MFM capacitor at V = 0 (film: Pca21 ZrO2 (001), both electrodes: V (110)), 8 cation planes thick, bcc V strained to fit the film, abrupt single-domain model, polarization counted from cubic fluorite, at the interface that the polarization points toward by r2SCAN+rVV10 (remark: not checked against measurements; the film reconstructed here) → areal density of O(film)–V(electrode) contacts 21.3 per nm², shortest O(film)–V(electrode) distance 1.94 angstrom, interatomic distance averaged over O(film)···V(electrode) contacts 2.10 angstrom, areal density of Zr(film)–V(electrode) contacts 31.3 per nm², shortest Zr(film)–V(electrode) distance 2.66 angstrom, interatomic distance averaged over Zr(film)···V(electrode) contacts 3.21 angstrom
a shorted capacitor of tetragonal (P4mm) BaTiO3 (001) between VN(001) electrodes, 17 cation planes thick, ending in TiO2, rock-salt VN strained to fit the film, abrupt single-domain model, at the interface that the polarization points toward by r2SCAN+rVV10 (remark: not checked against measurements) → areal density of O(film)–V(electrode) contacts 12.7 per nm², shortest O(film)–V(electrode) distance 2.03 angstrom, interatomic distance averaged over O(film)···V(electrode) contacts 2.03 angstrom, areal density of Ti(film)–N(electrode) contacts 6.4 per nm², shortest Ti(film)–N(electrode) distance 2.12 angstrom, interatomic distance averaged over Ti(film)···N(electrode) contacts 2.12 angstrom
a shorted capacitor of tetragonal (P4mm) KNbO3 (001) between VO2-ended SrVO3(001) electrodes, 17 cation planes thick, ending in KO, cubic perovskite SrVO3 strained to fit the film, abrupt single-domain model, at the interface that the polarization points toward by r2SCAN+rVV10 (remark: not checked against measurements) → areal density of O(film)–V(electrode) contacts 6.3 per nm², shortest O(film)–V(electrode) distance 1.95 angstrom, interatomic distance averaged over O(film)···V(electrode) contacts 1.95 angstrom, areal density of K(film)–O(electrode) contacts 25.4 per nm², shortest K(film)–O(electrode) distance 2.76 angstrom, interatomic distance averaged over K(film)···O(electrode) contacts 2.76 angstrom
SrVO3(001)/Pca2_1-HfO2(001)/SrVO3(001) heterostructure in short circuit with VO2 electrode termination at both interfaces, 8 cation planes thick, cubic perovskite SrVO3 strained to fit the film, abrupt single-domain model, polarization counted from cubic fluorite, at the interface that the polarization points away from by r2SCAN+rVV10 (remark: not checked against measurements; the electrode is strained by up to 7.2%; an electrode reconstructed) → areal density of O(film)–V(electrode) contacts 7.6 per nm², shortest O(film)–V(electrode) distance 1.87 angstrom, interatomic distance averaged over O(film)···V(electrode) contacts 1.87 angstrom, areal density of Hf(film)–O(electrode) contacts 3.8 per nm², shortest Hf(film)–O(electrode) distance 2.11 angstrom, interatomic distance averaged over Hf(film)···O(electrode) contacts 2.11 angstrom